| Compound | Symmetry | System | Method | Result | experiment |
|---|---|---|---|---|---|
| TaAu | No. 123 | at the lattice parameters of TaPt | MS0 | density of states within about 0.2 eV of the Fermi level 0.639 states/eV per atom; mean Fermi velocity 6.650 10⁵ m/s | - |
| ordered Sn₁.₅Si₁.₅Pb | No. 38 | - | DFT-LDA | density of states within about 0.2 eV of the Fermi level 0.139 states/eV per atom | - |
| ZrAl3-type Pd₃In | No. 139 | +1% uniaxial strain parallel to [001] | DFT-LDA | density of states within about 0.2 eV of the Fermi level 0.429 states/eV per atom | - |
| delta′-NbN | P63/mmc | -0.75% uniaxial strain along [1-100] | WC+SOC | density of states within about 0.2 eV of the Fermi level 0.208 states/eV per atom; mean Fermi velocity 4.406 10⁵ m/s | - |
| NbW₃ | No. 71 | at 2 GPa | rev-vdW-DF2 | density of states within about 0.2 eV of the Fermi level 0.394 states/eV per atom; mean Fermi velocity 7.824 10⁵ m/s | - |
| Y₂ZnSb | No. 38 | - | LDA (VWN) | density of states within about 0.2 eV of the Fermi level 0.783 states/eV per atom; mean Fermi velocity 3.003 10⁵ m/s | - |
| Ti₄WC₄ | No. 87 | - | optB88-vdW | density of states within about 0.2 eV of the Fermi level 0.446 states/eV per atom | - |
| SrFePtP₂ | No. 119 | - | vdW-DF3-opt2 | density of states within about 0.2 eV of the Fermi level 0.633 states/eV per atom | - |
| YRu2P2 | I4/mmm | - | HISS | density of states within about 0.2 eV of the Fermi level 0.228 states/eV per atom | - |
| Pb₂FeNbO₆ | No. 123 | - | r2SCAN meta-GGA | density of states within about 0.2 eV of the Fermi level 0.115 states/eV per atom; spin polarisation near the Fermi level -59.27 %; largest spin moment on one atom 3.992 μB | PbFe0.5Nb0.5O3 (alloy, rhombohedral perovskite, R3): ordered moment 2.55 μB (polycrystal, for Fe, 4.2 K, neutron diffraction) |
| Zr₂SiSb₃ | No. 115 | - | HSE06 hybrid DFT | density of states within about 0.2 eV of the Fermi level 0.254 states/eV per atom | - |
| TaN (tantalum(III) nitride) | No. 221 | at the lattice parameters of WN | r2SCAN meta-GGA | density of states within about 0.2 eV of the Fermi level 0.660 states/eV per atom | - |
| PbSiCSn | No. 156 | - | HISS | density of states within about 0.2 eV of the Fermi level 0.317 states/eV per atom; mean Fermi velocity 8.230 10⁵ m/s; elastic constant C11 111.2 GPa; elastic constant C12 54.01 GPa; elastic constant C13 18.23 GPa; elastic constant C33 6.76 GPa | - |
| Cr₂Mn₃Al | No. 123 | - | HSEsol | density of states within about 0.2 eV of the Fermi level 0.222 states/eV per atom; shear modulus (Hill average) 184.1 GPa; Young's modulus (Hill average) 452.6 GPa; elastic constant C11 580.3 GPa; elastic constant C12 136.4 GPa; elastic constant C13 142.9 GPa | - |
| VRu₂Zn | No. 123 | - | PBEsol+SOC | density of states within about 0.2 eV of the Fermi level 0.698 states/eV per atom; mean Fermi velocity 3.365 10⁵ m/s | - |
| Fe₂PtPd | No. 123 | +2.4% biaxial strain parallel to (001), zero out-of-plane strain | r2SCAN meta-GGA | density of states within about 0.2 eV of the Fermi level 0.674 states/eV per atom; mean Fermi velocity 4.271 10⁵ m/s; spin polarisation near the Fermi level -64.78 %; largest spin moment on one atom 3.347 μB; energy relative to the unstrained cell 20.70 meV/atom; mean in-plane stress, positive in tension 9.358 GPa | - |